With PBE, we obtain for Li₃PSe₄ [I-42m] a Debye temperature from elastic constants of 205.4 K.
Calculations on ordered In₀.₄Ga₀.₆As [C2] with PBEsol yield a Debye temperature from elastic constants of 280.4 K.
Calculations on ordered AlP₀.₆As₀.₄ [Imm2] with PET-OMat-S (machine-learned potential) yield a Debye temperature from elastic constants of 461.1 K.
With SevenNet-0 (machine-learned potential), we obtain for ordered In₀.₅Al₁.₅O₃ [Cm] a Debye temperature from elastic constants of 584.2 K.
Calculations on Zn₃SSeTe [P3m1] with PBE yield a Debye temperature from elastic constants of 265.9 K.
Calculations on ordered Cd₀.₅Hg₀.₅Te [P-4m2] with PET-MAD-S 1.6 (machine-learned potential) yield a Debye temperature from elastic constants of 115.0 K.
With PBEsol, we obtain for SnGe₂N₄ [Pm] a Debye temperature from elastic constants of 441.5 K.
With PET-OMat-S+D3(BJ) (machine-learned potential), we obtain for SnK₄I₆ [Pbam] a Debye temperature from elastic constants of 126.4 K.
With PBEsol, we obtain for In₄P₂AsSb [Cm] (remark: doubtful) a Debye temperature from elastic constants of 244.8 K.
Calculations on Hg₂Zn₂S₃Se [Pmm2] with PBE yield a Debye temperature from elastic constants of 217.2 K.
With CHGNet 0.3.0 (machine-learned potential), we obtain for ordered In₀.₅Ga₀.₅N [Pmn2₁] a Debye temperature from elastic constants of 362.0 K.
Calculations on ordered GaSb₀.₅P₀.₅ [P-4m2] with PBEsol yield a Debye temperature from elastic constants of 316.7 K.
Calculations on FeTa [Pm-3m] with PET-OMat-S (machine-learned potential) yield a Debye temperature from elastic constants of 288.3 K.
With PET-MAD-S 1.6 (machine-learned potential), we obtain for Sc₂Sn₂Te₅ [Cm] a Debye temperature from elastic constants of 212.2 K.
With SevenNet-0+D3(BJ) (machine-learned potential), we obtain for Al₂SnO₄ [Ama2] a Debye temperature from elastic constants of 389.1 K.
With LDA, we obtain for Hg₃CdS₂Te₂ [Cmm2] a Debye temperature from elastic constants of 144.3 K.
With PBE, we obtain for PdCdO₂ [Pmna] a Debye temperature from elastic constants of 250.3 K.
Calculations on Rh₃Fe₃Si₂Ge [P-6] with SevenNet-l3i5 (machine-learned potential) yield a Debye temperature from elastic constants of 311.9 K.
Calculations on Al5PAs4 [Imm2] with PET-MAD-S 1.6 (machine-learned potential) yield a Debye temperature from elastic constants of 406.1 K.
With MACE-MPA-0 (machine-learned potential), we obtain for YSiGeTaO₈ [I-4m2] a Debye temperature from elastic constants of 507.4 K.
Calculations on SnAl₄SiO₁₀ [Amm2] with rigid-ion Morse (force field) (remark: doubtful: it relaxed to a cell whose proportions differ from the given one's by over 8%) yield a Debye temperature from elastic constants of 647.3 K.
With MACE-MPA-0 (machine-learned potential), we obtain for HgYCsS₃ [Cmcm] a Debye temperature from elastic constants of 195.4 K.
Calculations on PbSn₃Se₃S [P4/mmm] with PBEsol yield a Debye temperature from elastic constants of 240.4 K.
With PET-OMat-S (machine-learned potential), we obtain for Al₂AgCuS₄ [I-4] a Debye temperature from elastic constants of 328.6 K.
Calculations on GaBiIn₂O₆ [R3] with SevenNet-0 (machine-learned potential) yield a Debye temperature from elastic constants of 357.7 K.
Calculations on MoTiHfN₃ [Pm] with MACE-MPA-0 (machine-learned potential) yield a Debye temperature from elastic constants of 495.2 K.
With PET-MAD-S 1.6 (machine-learned potential), we obtain for InAl₂F₉ [P-3m1] a Debye temperature from elastic constants of 567.1 K.
Calculations on Ge₂Hf₃SiN₈ [Pm] with PET-MAD-S 1.6+D3(BJ) (machine-learned potential) yield a Debye temperature from elastic constants of 306.4 K.
With MEAM (force field), we obtain for FeMn₃ [Pm-3m] a Debye temperature from elastic constants of 352.2 K.
With SevenNet-l3i5 (machine-learned potential), we obtain for SnZnMgGeO₆ [R3] a Debye temperature from elastic constants of 476.8 K.
Calculations on AlInO₃ [Cm] with SevenNet-l3i5 (machine-learned potential) yield a Debye temperature from elastic constants of 379.3 K.
With PBEsol, we obtain for Ta2AsP [P-6m2] a Debye temperature from elastic constants of 422.7 K.